DFT results

Within DD-PBE0 on HSE06 geometries, Br on O's site in bixbyite In2O3 (Ia-3) (charge +2, spin 1/2, about C1 symmetry, nucleus: Br with 1 O at 2.36 Å and 4 In at 2.48 to 2.97 Å, part of the defect, 2.36 Å from the atom with the most spin) (remark: the isotropic part lacks core polarization) is found to have an isotropic ⁷⁹Br hyperfine coupling a of 391 MHz and an axial ⁷⁹Br hyperfine coupling b (A∥ = a + 2b) of 212 MHz.